Computed values

MACE-MPA-0+D3(BJ) (machine-learned potential) predicts that CuOSSc [P4/nmm] has a Voigt–Reuss–Hill shear modulus of 50.61 GPa, a Young's modulus E in the Hill approximation of 133.8 GPa, a second-order elastic constant C11 of 227.2 GPa, a second-order elastic constant C12 of 103.3 GPa, a second-order elastic constant C13 of 88.57 GPa and a second-order elastic constant C33 of 145.2 GPa. HSE06 gives BaMgO2 [P3121] a Voigt–Reuss–Hill shear modulus of 43.26 GPa, a Young's modulus E in the Hill approximation of 111.2 GPa, a second-order elastic constant C11 of 144.2 GPa, a second-order elastic constant C12 of 63.36 GPa, a second-order elastic constant C13 of 55.23 GPa and a second-order elastic constant C33 of 140.5 GPa.